First-principles data

- bilayer of α-In2Se3-type In2S3 (fourfold side down) in AbBcA BcCaB stacking, stacking sequence read from the bottom up, capital letters denote anions: optB86b-vdW (remark: not checked against measurements; rough, as the gap is nearly or fully closed; a layer's own planes slip at some shifts, so it may keep its form only by symmetry; sensitive to the choice of valence shells) interlayer spacing between the facing atomic planes 2.878 Å
- parallel-stacked bilayer GaSe in the AbbA BccB configuration, stacking sequence read from the bottom up, capital letters denote anions: rev-vdW-DF2 (remark: not checked against measurements; sensitive to the choice of valence shells) interlayer spacing between the facing atomic planes 3.210 Å